{"formula": "Mo3O8", "sg": "C2/m", "xc": "r2SCAN+U", "maximum local magnetic moment [μB]": 1.03, "magnetisation μ0M [T]": 0.00, "ferromagnetic stabilization energy relative to the lowest competing magnetic order [meV per magnetic atom]": -23}
{"formula": "monoclinic LaMnNi2", "sg": "P2/c, monoclinic", "xc": "r²SCAN", "maximum local magnetic moment [μB]": 3.64, "magnetisation μ0M [T]": 0.00, "unsigned degree of spin polarisation at EF [%]": 0.00}
{"formula": "orthorhombic Co2V2O7", "sg": "Fdd2, orthorhombic", "xc": "r2SCAN+U", "maximum local magnetic moment [μB]": 2.54, "magnetisation μ0M [T]": 0.00, "ferromagnetic stabilization energy relative to the lowest competing magnetic order [meV per magnetic atom]": -2}
{"formula": "triclinic GaCrGeS5", "sg": "P-1, triclinic", "xc": "r2SCAN+rVV10", "maximum local magnetic moment [μB]": 2.75, "magnetisation μ0M [T]": 0.00, "ferromagnetic stabilization energy relative to the lowest competing magnetic order [meV per magnetic atom]": -2}